At the HSE06 on r2SCAN+rVV10 geometries level, a freestanding (112)-oriented tetragonal HfO2 (P42/nmc) thin film with a thickness of 8 cation layers (indexed in a 3.6 × 3.6 × 5.2 Å basis, double-sided replacement of oxygen with NH, 3 per side per 36 Å² cell) (remark: not checked against measurements; sensitive to the arrangement of H) shows an abs. face-to-face vacuum-level offset of 0.00 eV and an IP − IP_bare (each from the bulk valence band edge and averaged over both faces) of -0.79 eV.
At the PBEsol on r2SCAN+rVV10 geometries level, a free-standing (001) film of 6 cation layers cut from monoclinic (P21/c) Hf0.5Zr0.5O2 (Hf and Zr in alternate planes, with 2 H2O taken up on each face per 27 Å² cell) (remark: not checked against measurements; sensitive to the arrangement of H) shows an abs. face-to-face vacuum-level offset of 0.23 eV.
At the HSE06 on r2SCAN+rVV10 geometries level, a freestanding (110)-oriented tetragonal ZrO2 (P42/nmc) thin film with a thickness of 6 cation layers (indexing cell 3.6 Å × 3.6 Å × 5.2 Å, H2O uptake of 4 per 26 Å² per side) (remark: not checked against measurements; some molecules are loosely bound and turn easily; sensitive to the arrangement of H) shows an abs. face-to-face vacuum-level offset of 0.00 eV and an IP − IP_bare (each from the bulk valence band edge and averaged over both faces) of -1.38 eV.